Simulation summary

* GaAl₄N₅ [No. 87], +1.5% axial strain in the [001] direction: HSE calculated smallest valence-to-conduction band gap at the same k-point 5.164 eV
* Na2Ca2SbBi [P4mm]: HISS+SOC (remark: doubtful) harmonic average of the effective mass of holes over crystal directions 0.725 m0
* Mg₂ZnS₃ [No. 164], lattice parameters set to Mg₂ZnSe₃ values: r²SCAN calculated smallest valence-to-conduction band gap at the same k-point 2.362 eV
* LiC [No. 71]: RPA@r2SCAN ΔHf -0.2 eV per atom; vs observed: formation enthalpy -59.5 kJ/mol for Li2C2 (orthorhombic, 298.15 K)
* HfZrP₂S₂ [No. 44]: PET-MAD-S 1.6 (machine-learned potential) B0 118 GPa
* Ta₃ZrC₄ [No. 47]: SOGGA near-Fermi-level density of states (DOS, window half-width ≈ 0.2 eV) 0.320 states/eV per atom
* Hg₂SeTe [No. 156], uniaxial ε_[11̄00] = +2.25%, ε⊥ = 0: PET-OMAD-S (machine-learned potential) E(ε) − E(0) 3.081 meV atom⁻¹, uniaxial stress (tension positive) 1.348 GPa
* HfNiCuSi₂ [No. 119]: LAK near-Fermi-level density of states (DOS, window half-width ≈ 0.2 eV) 0.240 states/eV per atom
* V₂Cu₃Pd₃ [No. 21]: MACE-MPA-0 (machine-learned potential) (remark: not the ground state) B0 152 GPa
* In₅GaAs₃Sb₃ [No. 156]: r2SCAN0 calculated smallest valence-to-conduction band gap at the same k-point 0.590 eV
* Sr₃CaAu [No. 221]: MACE-MPA-0 (machine-learned potential) polycrystalline longitudinal elastic wave velocity vl 2.972 km/s, polycrystalline transverse sound velocity 1.635 km/s, θD from elastic constants 150.5 K
* RhPt₂Ga₂ [No. 164]: HSE wavenumber of the lowest-lying optical phonon at the Brillouin zone centre (negative if imaginary) 100.7 1/cm
* hafnium germanate (HfGeO₄) [No. 113]: PET-OMAD-S (machine-learned potential) elastic constant C44 114.1 GPa, isotropic Poisson ratio (VRH) 0.281, polycrystalline longitudinal elastic wave velocity vl 6.733 km/s, polycrystalline transverse sound velocity 3.715 km/s, θD from elastic constants 556.3 K
* TiSn₃S₃Se₅ [No. 156]: PET-MAD-S 1.6+D3(BJ) (machine-learned potential) ΔHf -0.7 eV per atom
* HfZrSc₂Ga₄Sb₄ [No. 107]: PET-OMAD-S (machine-learned potential) ΔHf -0.5 eV per atom
* Fe₂Co₄NiPtB₄ [No. 38]: LDA magnetization M 0.7 μ_B/atom